First-principles data

With PBE, we obtain for the (110) facet of InLiO (P4/mmm) (6.4 Å thick) a vacuum work function of 3.82 eV.
With EAM (force field), we obtain for the (110) facet of B2 WMo (13.3 Å thick) a surface formation energy of 2.39 J m-2.
With WC, we obtain for the (001) facet of Ta2NbSi6 (C222) (13.1 Å thick) (remark: doubtful: it includes the strain energy of another functional's geometry) a surface formation energy of 2.59 J m-2.
With LDA, we obtain for the (110) surface of Li2PdGa (F-43m) (12.8 Å film) (remark: doubtful: it includes the strain energy of another functional's geometry) a surface formation energy of 1.12 J m-2.
Calculations on SnSi3CGe3 (Cm) with PET-MAD-S 1.6 (machine-learned potential) yield a Debye temperature from elastic constants of 428.8 K.
Calculations on a S-on-As substitution (site 2 of 2) in Ga3P2As (Cm) (substituted fraction x = 1/6) with r²SCAN yield a unit-cell parameter a of 12.90 Å, a b lattice parameter of 3.898 Å, a length of lattice vector c of 11.07 Å, a mean dopant-site bond length (CN = 4) of 2.454 Å and a per-atom volume change ΔV/V0 of -0.237 %.
Calculations on the (110) facet of CrSi2 (chromium disilicide) (I4/mmm) (8.7 Å thick) with PBEsol (remark: doubtful) yield a vacuum work function of 4.35 eV. In the lab, CrSi2 (P6222) shows a work function of 3.9 eV (approximate mid-value of reported values).
With PBE, we obtain for the (0001) facet of InCu3O2 (R-3m) (9.8 Å thick) an electronic density of states near the Fermi level (within about 0.2 eV) of 0.050 states/eV per atom.
Calculations on N substituting for O (next to 2 Ti) in BaPbTi2O6 (I4mm) (1 in 24) with HSE06 (remark: doubtful) yield a theoretical largest gap near EF of 1.773 eV.
With SevenNet-l3i5 (machine-learned potential), we obtain for a neutral Al antisite on the Ga site (site 1 of 6) in Ga6AlAs6Sb (P1) (28-atom supercell, referenced to the pure elements) a formation enthalpy of -0.24 eV.
With PBE, we obtain for Pb2HfTiO6 (I4/m) (remark: doubtful) a reciprocal of the direction-averaged inverse hole effective mass of 0.720 m₀.
Calculations on PbSi5Ge4C2 (Cm) with r²SCAN yield a cell volume per atom of 18.7 Å³/atom.
Calculations on a neutral vacant Si site (site 4 of 5) in Si5C2Ge3 (Cm) (30-atom supercell) with r²SCAN yield a maximum host-atom displacement Δr_max of 1.972 Å.
With PBEsol, we obtain for a neutral vacant Ti site in rutile (titania) (24-atom supercell) a total spin moment per cell of 3.994 Bohr magnetons and a largest on-site spin moment of 0.568 Bohr magnetons.
With r²SCAN, we obtain for Ti (titanium) (Fm-3m) an electronic density of states near the Fermi level (within about 0.2 eV) of 1.555 states/eV per atom and a ⟨vF⟩ of 3.516 10⁵ m/s.
Calculations on a Cl-on-Se substitution (site 1 of 3) in Mg6S2Se3Te (P3m1) (substituted fraction x = 1/12) with WC (remark: doubtful: it includes the strain energy of another functional's geometry) yield a substitutional energy of 1.03 eV.